Simulation summary

HSE06 predicts that FePd6Au5 (Cmmm) has a theoretical band-gap energy of 0.00 eV.

r2SCAN gives a Cd_Pd center (next to 3 Ag and 9 Pd) in Pd6Ag2Cu3 (R-3m, #166) (16.7% Cd substitution) a unit cell dimension a of 2.802 Å, a ⟨dNN⟩ (dopant site, 12-fold coordination) of 2.859 Å and a change in average atomic volume of 2.966 %.

PBEsol predicts that a neutral V_Pt center in LaPtAs (P63/mmc, #194) (24 atoms/cell) has a density of states N(E) averaged over approximately EF ± 0.4 eV of 0.389 states/eV per atom.

r2SCAN gives MgZnSi2N4 (I-4, #82) a mixing energy relative to ZnSiN2 and MgSiN2 in the I-42d structure of -4.707 meV atom⁻¹.

OFR2 predicts that a neutral V_Ca center in Ca2Pt4NiGe3 (P-4m2, #115) (30-atom supercell, referenced to the pure elements) (remark: doubtful: it includes the strain energy of another functional's geometry) has an E_form of 3.49 eV.

PET-OMAD-S (machine-learned potential) gives TiTaPtAl3 (Amm2, #38) (remark: without LO-TO splitting) a highest-frequency Γ mode without LO–TO splitting of 364 cm⁻¹.

PBEsol gives a (11-20) slab of Sn2Ge3C (P3m1, #156) (film 5.9 angstroms in thickness) a work function Φ of 4.42 eV.

PBEsol predicts that a Bi_Sn center in Li2SnI4 (P-1, #2) (1 in every 5 substituted) (remark: doubtful: the cells may differ in a second way, such as a distortion that only some of them made, so their differences needn't come from the stated change) has a ⟨dNN⟩ (dopant site, 6-fold coordination) of 3.259 Å and a change in average atomic volume of 9.753 %.